DFT results

formula, system, method, remark, result
oxygen interstitial near the interface between orthorhombic Hf0.5Zr0.5O2(100) and amorphous SiO2, "3.0 Å into the orthorhombic Hf0.5Zr0.5O2 from interface 2, bonded to 1 Hf + 2 Zr at charge +1, bonded to 1 Hf + 2 Zr at charge -2", HISS, one site in one model; a metastable level in HSE06; the defect moves or rebonds away from this site; its depth differs with its charge; the same calculation in HSE06 missed its lab check, transition level above valence band of orthorhombic Hf0.5Zr0.5O2 (0/-1) 3.73 eV; transition level above valence band of orthorhombic Hf0.5Zr0.5O2 (-1/-2) 2.30 eV
near-interface O vacancy complexed with 2 H atoms at o-Hf0.5Zr0.5O2(100)/a-Al2O3, "a-Al2O3 side of interface 1, d = 0.0 Å", HISS, one site in one model; the same calculation in HSE06 missed its lab check, transition level above valence band of orthorhombic Hf0.5Zr0.5O2 (+2/0) 4.77 eV